Q: What does DFT-r2SCAN give for the H–Ag complex (H_i–Ag_Cd) in zinc-blende CdTe (charge 0, C3v symmetry, atom: the defect's H, with 1 Te and 1 Ag as neighbours)?
A: The on-site force constant (stiffest axis, with all other atoms held) is 11.2 eV/Å², the on-site force constant (middle axis, with all other atoms held) is 0.59 eV/Å², the on-site force constant (softest axis, with all other atoms held) is 0.55 eV/Å² and the harmonic zero-point energy with H less that with D is 45 meV.

Q: What does DFT-r2SCAN give for interstitial Si in 3C-SiC (F-43m) (3C polytype, charge +4, Td symmetry, atom: the defect's Si, with 4 C and 6 Si as neighbours)?
A: The on-site force constant (stiffest axis, with all other atoms held) is 32.4 eV/Å², the on-site force constant (middle axis, with all other atoms held) is 32.3 eV/Å² and the on-site force constant (softest axis, with all other atoms held) is 32.2 eV/Å².

Task: estimate the DFT-r2SCAN result for the Si–Be complex (SiGa–BeGa) in hexagonal GaN (charge 0, Cs symmetry, atom: the defect's Si, with 4 N as neighbours).
Answer: on-site force constant (stiffest axis, with all other atoms held) 32.0 eV/Å², on-site force constant (middle axis, with all other atoms held) 29.3 eV/Å² and on-site force constant (softest axis, with all other atoms held) 26.7 eV/Å²

Q: What does DFT-r2SCAN give for the La–C complex (LaHf–CO) in ordered Hf0.5Zr0.5O2 (Pc) (polar orthorhombic phase, Hf and Zr in alternate (001) planes, charge -1, at a 4-fold site of O, C1 symmetry, atom: the defect's C, with 1 O, 2 Zr, 1 Hf and 1 La as neighbours)?
A: The on-site force constant (stiffest axis, with all other atoms held) is 29.9 eV/Å², the on-site force constant (middle axis, with all other atoms held) is 15.9 eV/Å² and the on-site force constant (softest axis, with all other atoms held) is 11.4 eV/Å².

Task: estimate the DFT-r2SCAN result for the Sc–C complex (ScHf–CO) in monoclinic HfO2 (P2_1/c) (charge +1, at a 3-fold site of O, C1 symmetry, atom: the defect's C, with 1 O, 1 Sc and 2 Hf as neighbours) (remark: the ground state's spin is unsure).
Answer: on-site force constant (stiffest axis, with all other atoms held) 43.3 eV/Å², on-site force constant (middle axis, with all other atoms held) 8.51 eV/Å² and on-site force constant (softest axis, with all other atoms held) 7.28 eV/Å²

Q: What does DFT-r2SCAN give for the Mg–C complex (MgAl–CO) in alpha-Al2O3 (charge 0, C1 symmetry, atom: the defect's C, with 1 O and 3 Al as neighbours)?
A: The on-site force constant (stiffest axis, with all other atoms held) is 32.0 eV/Å², the on-site force constant (middle axis, with all other atoms held) is 15.3 eV/Å² and the on-site force constant (softest axis, with all other atoms held) is 11.6 eV/Å².

Q: What does DFT-r2SCAN give for the S–S complex (SC–SC) in C (Fd-3m) (charge 0, C2h but nearly D3d symmetry, atom: the other of the defect's two S, with 1 S and 3 C as neighbours)?
A: The on-site force constant (stiffest axis, with all other atoms held) is 119.9 eV/Å², the on-site force constant (middle axis, with all other atoms held) is 28.7 eV/Å² and the on-site force constant (softest axis, with all other atoms held) is 26.3 eV/Å².

Task: estimate the DFT-r2SCAN result for B on Mg's site next to B on Mg's site in MgO (Fm-3m) (charge +2, Ci symmetry, atom: one of the defect's two B, with 3 O and 3 Mg as neighbours).
Answer: on-site force constant (stiffest axis, with all other atoms held) 45.3 eV/Å², on-site force constant (middle axis, with all other atoms held) 38.8 eV/Å² and on-site force constant (softest axis, with all other atoms held) 17.6 eV/Å²